DFT results

compound & space group & method & result \\
\hline
GdAlCO & R$\bar{3}$m, no. 166 & r2SCAN & μ_0M_s 0.74 T \\
Ti$_{2}$RuAl$_{3}$ & P6$_{3}$/mmc, no. 194 & r2SCAN & μ_0M_s 0.079 T; electron spin polarisation at ε$_{F}$ 52 % \\